{"compound": "CuAu2Pt3", "space_group": "#164", "system": "-1.5% uniaxial strain along [1-100], other dimensions held", "method": "r2SCAN", "density of states within about 0.2 eV of the Fermi level [states/eV per atom]": 0.477, "energy relative to the unstrained cell [meV/atom]": 3.802, "uniaxial stress, positive in tension [GPa]": -5.429}
{"compound": "3R-tantalum(IV) selenide", "method": "BEEF-vdW", "density of states within about 0.2 eV of the Fermi level [states/eV per atom]": 0.834, "mean Fermi velocity [10⁵ m/s]": 2.493}
{"compound": "InRhTi4", "space_group": "#123", "method": "HSE06", "remark": "doubtful: it relaxed to a cell whose proportions differ from the given one's by over 8%", "density of states within about 0.2 eV of the Fermi level [states/eV per atom]": 0.268}
{"compound": "FeCeGe3", "space_group": "#107", "system": "+1% uniaxial strain along [001]", "method": "HSE06", "density of states within about 0.2 eV of the Fermi level [states/eV per atom]": 0.371, "energy relative to the unstrained cell [meV/atom]": 0.912, "uniaxial stress, positive in tension [GPa]": 1.602}